Computed values

crystal; symmetry; case; theory; remark; result
rhombohedral Ti3TaSi4C8; R3m, No. 160; under 8 GPa pressure; r2SCAN meta-GGA; -; change in volume -3.743 %
hexagonal PtRh5; P-62m, No. 189; -; PET-OMat-S (machine-learned potential); -; "shear modulus (Hill average) 78.55 GPa; Young's modulus (Hill average) 213.5 GPa; elastic constant C11 395.0 GPa; elastic constant C12 180.3 GPa; elastic constant C13 176.1 GPa; elastic constant C33 413.6 GPa"
cubic PbSrGe2O6; Fm-3m, No. 225; [111] axis strained uniaxially by +1.5%; HSE06 hybrid DFT; -; "lattice constant a 7.661 Å; density 7.922 g/cm³; mean distance to the nearest neighbour 2.071 Å; shortest distance from O to its first shell of neighbours 1.915 Å; longest distance from O to its first shell of neighbours 1.916 Å; mean transverse strain -0.254 %"
cubic AgCo2S4; Fd-3m, No. 227; under 5 GPa pressure; PBEsol+DMFT; -; "largest lasting moment of a d shell in the paramagnet 0.086 μB; largest instantaneous moment of a d shell 1.309 μB; mass enhancement of the quasiparticles 1.113"
hexagonal In3Mn2Y3; P-62m, No. 189; -; PBEsol+DMFT; -; "largest lasting moment of a d shell in the paramagnet 3.154 μB; largest instantaneous moment of a d shell 3.387 μB"
Al3Te2Se2; C2/m; -; PET-OMat-S (machine-learned potential); -; volume 24 Å³ per atom
monoclinic NiRh6Mg; C2/m, No. 12; -; GGA-PBEsol; -; "spin polarisation near the Fermi level -4.57 %; largest spin moment on one atom 0.345 μB"
orthorhombic AlAg2; Cmmm, No. 65; -; r2SCAN meta-GGA; -; volume 16 Å³ per atom
AuZnI3; C2/m; -; vdW-DF; doubtful: it includes the strain energy of another functional's geometry; formation energy -0.4 eV per atom
rhombohedral Sn2Ni4MgSr; R-3m, No. 166; lattice fixed to that of SrMgPd4Sn2; GGA-PBEsol; doubtful: a control may not isolate what it is meant to, or may not be quite as described; density of states within about 0.2 eV of the Fermi level 0.641 states/eV per atom
trigonal TaTiSTe3; P3m1, No. 156; lattice fixed to that of ZrTaSTe3; HSEsol; -; density of states within about 0.2 eV of the Fermi level 0.522 states/eV per atom
tetragonal CoCeAs2; P4/nmm, No. 129; -; GGA-PBEsol; -; net magnetic moment 0.1 μB per atom